Calculations on the gas-phase dissociative electron attachment e⁻ + NbO(OMe) → Nb(OMe)⁻ + O with r²SCAN-D4//ωB97X-D3(BJ) (remark: not checked against measurements) yield a thermodynamic threshold (T = 0 K) of 7.06 eV. With B2GP-PLYP-D3(BJ)//ωB97X-D3(BJ), we obtain for the gas-phase dissociative ionization e⁻ + iPrNH2 → CH3CHNH2⁺ + CH3 + 2 e⁻ (parent molecule: isopropylamine) (remark: this method's mean absolute error is over its lab check's limit) a thermodynamic threshold (T = 0 K) of 9.03 eV. With r²SCAN-D4//ωB97X-D3(BJ), we obtain for the gas-phase dissociative electron attachment e⁻ + AlMe(NH2)2 → AlMe(NH2)⁻ + NH2 (remark: not checked against measurements) a thermodynamic threshold (T = 0 K) of 3.58 eV. With ωB97M-V//ωB97X-D3(BJ), we obtain for SnO⁺ formation from gas-phase SnOF (e⁻ + SnOF → SnO⁺ + F + 2e⁻) (remark: not checked against measurements) a thermodynamic threshold (T = 0 K) of 12.56 eV. Calculations on dissociative electron ionisation of an isolated MoCl molecule into Mo⁺, neutral Cl and 2 outgoing electrons with B2GP-PLYP-D3(BJ)//ωB97X-D3(BJ) (remark: not checked against measurements) yield a thermodynamic threshold (T = 0 K) of 10.81 eV. With PBE0-D3(BJ)//ωB97X-D3(BJ), we obtain for the gas-phase dissociative ionization e⁻ + Nb(NtBu)Cl3 → NbCl3⁺ + NtBu + 2 e⁻ (remark: not checked against measurements) a thermodynamic threshold (T = 0 K) of 13.50 eV. Calculations on the gas-phase ion-pair formation e⁻ + GaHF2 → GaF2⁺ + H⁻ + e⁻ with PBE0-D3(BJ)//ωB97X-D3(BJ) (remark: not checked against measurements) yield a thermodynamic threshold (T = 0 K) of 11.97 eV. Calculations on the dissociative attachment process e + SbOF2 → F⁻ + SbOF in the gas phase with PBE0-D3(BJ)//ωB97X-D3(BJ) (remark: not checked against measurements) yield a thermodynamic threshold (T = 0 K) of -0.17 eV.